Computed values

Q: What does HSE06 give for substitutional Fe on the Si site (Fe<sub>Si</sub>) in O-Hf-Si glass (16.7 at.% Hf and 16.7 at.% Si, balance O) (site average) (remark: this method missed its lab check; a learned potential made the glass; only 1 of 6 sites gave a value)?
A: The vertical level position in the gap measured from E<sub>V</sub>, charge change 0 to +1 is -0.32 eV and the vertical (Franck–Condon) 0 → +1 transition level below the CBM is 6.24 eV.

Q: What does HSE06 give for Si on N's site in amorphous Si3N4 (mean over sites) (remark: this method missed its lab check in oxides; a learned potential made the glass)?
A: The vertical level position in the gap measured from E<sub>V</sub>, charge change +2 to +1 is 1.42 eV, the vertical (Franck–Condon) +2 → +1 transition level below the CBM is 2.89 eV, the vertical level position in the gap measured from E<sub>V</sub>, charge change 0 to +1 is 1.12 eV, the vertical (Franck–Condon) 0 → +1 transition level below the CBM is 3.09 eV, the vertical level position in the gap measured from E<sub>V</sub>, charge change 0 to -1 is 3.48 eV and the vertical (Franck–Condon) 0 → -1 transition level below the CBM is 0.73 eV.